Computed values

| Formula | Theory | Remark | Result |
|---|---|---|---|
| Mg diffusion along the Σ11 (113)[1-10] symmetric tilt grain boundary in fcc Cu | r²SCAN | this method missed its lab check | energy of the substitutional Mg above the most stable state of Mg there 0.00 eV; energy of the pair of substitutional Mg and a vacancy on Cu sites above the most stable state of Mg there 0.44 eV |
| Mg diffusion along the Σ19 (331)[1-10] symmetric tilt grain boundary in fcc Al | RPBE | the same calculation in r2SCAN missed its lab check | energy of the substitutional Mg above the most stable state of Mg there 0.00 eV; energy of the pair of substitutional Mg and a vacancy on Al sites above the most stable state of Mg there 0.16 eV; energy of the Mg interstitial or interstitialcy above the most stable state of Mg there 0.28 eV |
| Mg grain boundary diffusion along the Σ9 (221)[1-10] symmetric tilt boundary in fcc Rh | PBEsol | the same calculation in r2SCAN missed its lab check | energy of the substitutional Mg above the most stable state of Mg there 0.00 eV; energy of the pair of substitutional Mg and a vacancy on Rh sites above the most stable state of Mg there 0.50 eV; energy of the Mg interstitial or interstitialcy above the most stable state of Mg there 1.94 eV |